Computed values

compound, space group, theory, remark, formation energy from the elements [eV atom⁻¹]
ordered Sn0.5Ge0.5S2, Cmmm, r²SCAN, -, -0.18
ordered GaAs0.6Sb0.4, R3m, AM05, doubtful: it includes the strain energy of another functional's geometry, -0.22
Cl2Pb2Te, P-3m1, LDA, -, -1.05
CuInSnTe4, I-4, r2SCAN+SOC, -, -0.28
AlGeNaO4, I-4, r2SCAN+rVV10, -, -2.44
V4InGa, C2/m, r2SCAN+SOC, -, -0.10
ordered HgTe0.25Se0.75, Pm, rVV10, -, -0.07
CuYCl4, I-4, vdW-DF3-opt2, -, -1.70
Ir7Zr, Fm-3m, rVV10, -, -0.35
Si3Ge2Sn, I-4m2, vdW-DF3-opt2, -, 0.07
ScRhGaAl4, P4/mmm, OFR2, -, -0.64
ordered Al0.5In0.5P0.25As0.75, C2/m, r²SCAN, -, -0.19
SrPd2Al, Pmmn, GGA-PBEsol, -, -0.73
Ca2AuSn, P4/mmm, rev-vdW-DF2, doubtful: it includes the strain energy of another functional's geometry, -0.78
MgBePH, P3m1, r²SCAN, -, -0.39
AgPdZn, I4mm, RPA@r2SCAN, -, -0.31
AlCo4GeIn2, Pmmm, GGA-PBEsol, -, -0.06
AlLa2Pb, Amm2, LDA, doubtful: it includes the strain energy of another functional's geometry, -0.52
ordered Sn0.625Si0.375, Cm, r²SCAN, -, 0.14
MnO6Sr2Zr, Fm-3m, vdW-DF, not the ground state; doubtful: it includes the strain energy of another functional's geometry, -3.04
Hf2Nb2Cu, I4/mmm, r2SCAN+SOC, -, -0.06
B2Fe, Pmmn, HSE, -, 0.16
AuCs3I2, I4/mmm, PET-MAD-S 1.6+D3(BJ) (machine-learned potential), -, -1.38
AgPd2Sn2, P-3m1, r²SCAN, -, -0.36